crystal  space group  case  theory  formation energy [eV]
AgAsS2  R-3  neutral S vacancy, S-rich  r2SCAN  1.51
Ag2Cd(CO3)2  R-3  neutral O vacancy, O-rich  HSE06  3.53
Hg2As3Br  C2/c, No. 15  V_{Br}[0] defect, Br-rich  r2SCAN  1.91
La2AlTe  Cmcm  neutral Al vacancy, Al-rich  r2SCAN  1.89
Ni5O8  R-3m, No. 166  V_{Ni}[0] defect, Ni-rich  r2SCAN+U  4.91
LiSr4B3N6  Im-3m, No. 229  V_{N}[0] defect, N-rich  r2SCAN  3.74
AgZnGaS3  Cm  neutral Ag vacancy, Ag-rich  r2SCAN  0.82
MgGa3As3Te  R3m, No. 160  V_{Te}[0] defect, Te-rich  r2SCAN+rVV10  2.91
SrMnN2  P21/c  neutral N vacancy, N-rich  r2SCAN  1.33
Bi4Ta2O11  P-1  neutral O vacancy, O-rich  r2SCAN  3.32
Ca5Ag3  I4/mcm, No. 140  V_{Ca}[0] defect, Ca-rich  r2SCAN  1.11
ZnTi4N3  P63/mmc  neutral N vacancy, N-rich  r2SCAN  3.34
Bi2In2Se5  P-3m1, No. 164  V_{Se}[0] defect, Se-rich  r2SCAN+rVV10  1.21
B2 MgAg  Pm-3m  neutral Mg vacancy, Mg-rich  r2SCAN  1.59
LaTaN3  P21/c, No. 14  V_{N}[0] defect, N-rich  r2SCAN  -0.28
Tl6PbI8  Fm-3m, No. 225  V_{I}[0] defect, I-rich  r2SCAN+rVV10  2.62
BaGe4O9  P321, No. 150  V_{O}[0] defect, O-rich  r2SCAN  3.58
Sr3Bi2Se6  R-3m, No. 166  V_{Se}[0] defect, Se-rich  HSE06+D3  2.45
Ti3AgN  Cmcm  neutral N vacancy, N-rich  r2SCAN  4.95
Ta4Fe2N  Fd-3m, No. 227  V_{N}[0] defect, N-rich  r2SCAN  4.25
arsenopyrite-type RuSbTe  -  V_{Te}[0] defect, Te-rich  r2SCAN+rVV10  4.23
Lu2ZrO5  C2/c, No. 15  V_{Lu}[0] defect, Lu-rich  r2SCAN  13.31
Hf4TiN4  I4/m, No. 87  V_{N}[0] defect, N-rich  r2SCAN  3.80
LiSr3Pd  P-1, No. 2  V_{Sr}[0] defect, Sr-rich  r2SCAN  0.87